First-principles data

compound; system; method; remark; result
gaseous LaCl2Br; name: bromodichlorolanthanum; PBE0-D3(BJ)//ωB97X-D3(BJ); not checked against measurements; "adiabatic ionization energy 9.60 eV; vertical electron affinity 1.45 eV; adiabatic electron affinity 1.50 eV; anion vertical detachment energy 1.66 eV"
gaseous PH2Me; name: methylphosphine; PBE0-D3(BJ)//ωB97X-D3(BJ); not checked against measurements; adiabatic ionization energy 8.80 eV
gaseous LaF; name: lanthanum monofluoride; r²SCAN-D4//ωB97X-D3(BJ); -; adiabatic ionization energy 5.57 eV
gaseous SeO2; name: selenium dioxide; B2GP-PLYP-D3(BJ)//ωB97X-D3(BJ); not checked against measurements; "adiabatic ionization energy 11.82 eV; vertical electron affinity 1.49 eV; anion vertical detachment energy 1.86 eV"
gaseous CuCl(thf); name: chloro(tetrahydrofuran)copper; B2GP-PLYP-D3(BJ)//ωB97X-D3(BJ); "not checked against measurements; the double hybrid and the other functionals disagree"; adiabatic ionization energy 9.27 eV
gaseous ReOF2; name: difluorooxorhenium; ωB97M-V//ωB97X-D3(BJ); "not checked against measurements; a ground state's spin is unsure"; "adiabatic ionization energy 9.71 eV; adiabatic electron affinity 1.67 eV; anion vertical detachment energy 2.57 eV"
gaseous C4H3N2 (SMILES [c]1cnccn1); -; ωB97M-V//ωB97X-D3(BJ); not checked against measurements; adiabatic ionization energy 8.01 eV
gaseous GaMeI2; name: diiodo(methyl)gallium; CCSD(T)//ωB97X-D3(BJ); not checked against measurements; "adiabatic ionization energy 9.04 eV; adiabatic electron affinity 1.43 eV"